First-principles data

GGA-PBEsol gives CoIr$_{2}$Zn (P4mm) an orbital part of the moment on the most strongly magnetic element of 0.051 μ_B, a Hill-averaged shear modulus G$_{H}$ of 125.7 GPa, a polycrystalline Young's modulus (Hill) of 321.6 GPa, a c$_{11}$ of 475.5 GPa, a c$_{12}$ of 111.0 GPa and a c$_{13}$ of 193.3 GPa.

PET-OMAD-S (machine-learned potential) gives Pt$_{2}$S$_{2}$SeTe (P1) (Cm site ordering, fraction of unlike pairs = 54%) (remark: doubtful: it includes the strain energy of another functional's geometry) a configurational energy relative to the ordered Cm structure containing 46% unlike pairs of -5.607 meV atom⁻¹.